β-Si3N4, Pb_Si, charge 0, atom: N with 3 Si at 1.76 Å, 2.9 Å from the defect
functional: r2SCAN ΔSCF
remark: such values missed their lab check
nitrogen 1s core-electron binding energy minus its value at the same site in the defect-free lattice: 0.29 eV
N 1s core-level shift with respect to the site-averaged pristine bulk value: 0.39 eV
N 1s BE shift due to initial-state effects, relative to the same lattice site in the pristine bulk: 0.40 eV
core-hole screening component of the nitrogen 1s XPS chemical shift vs. the same crystallographic site in the defect-free crystal: -0.11 eV

hydroxylated α-cristobalite SiO2(101) (single silanols, 4.9 OH/nm²), N atom (in C6H19GaN3; bonded to 2 C and Ga) of reacted Ga(NMe2)3 (turned into C6H19GaN3 (with H from the slab, on O)), areal coverage of 0.61 per square nanometer
functional: r2SCAN ΔSCF on r2SCAN+rVV10 geometries
remark: not checked against measurements; other products may be lower
core-level N 1s binding-energy shift (relative to N bonded to 2 C and Ga in gaseous Ga(NMe2)3): 0.00 eV
initial-state part of the N 1s shift (relative to N bonded to 2 C and Ga in gaseous Ga(NMe2)3): 0.47 eV
final-state (screening) part of the N 1s shift (relative to N bonded to 2 C and Ga in gaseous Ga(NMe2)3): -0.47 eV

wurtzite GaN in P63mc, interstitial W, charge +4, atom: N with 1 W at 1.78 Å and 3 Ga at 2.02 to 2.18 Å, 1.8 Å from the defect
functional: PBEsol ΔSCF on r2SCAN geometries
remark: such values missed their lab check
ΔE_B(N 1s) relative to the perfect crystal: 2.60 eV